First-principles data

According to rev-vdW-DF2, the AlI$_3$* → AlI$_2$* + I* step on an Al$_3$Sc(111) slab with Al/Sc termination and 2.5 Me-amd per nm² already adsorbed (2.03 nm² cell, Me-amd: N,N'-dimethylacetamidinate) has a length of the breaking Al-I bond in the transition state of 3.26 angstrom, a modulus of the imaginary harmonic frequency of the transition structure on a rigid slab of 23 1/cm, a net charge on the adsorbate at the saddle point (Bader partitioning) of -1.26 e and a ΔZPE‡ (forward) of -0.01 eV.
According to rev-vdW-DF2, the reaction AlI3* → AlI2* + I* on Al/Co-terminated CoAl(110) precovered with 14.3 Al per nm² (0.91 nm² cell) has a length of the breaking Al-I bond in the transition state of 3.20 angstrom, a modulus of the imaginary harmonic frequency of the transition structure on a rigid slab of 93 1/cm, a net charge on the adsorbate at the saddle point (Bader partitioning) of -1.36 e and a ΔZPE‡ (forward) of -0.01 eV.
At the rev-vdW-DF2 level, the reaction AlCl2I* → AlCl2* + I* on Al/Cu-terminated θ-CuAl2(101) shows a length of the breaking Al-I bond in the transition state of 4.17 angstrom, a modulus of the imaginary harmonic frequency of the transition structure on a rigid slab of 18 1/cm, a net charge on the adsorbate at the saddle point (Bader partitioning) of -0.29 e and a ΔZPE‡ (forward) of 0.00 eV.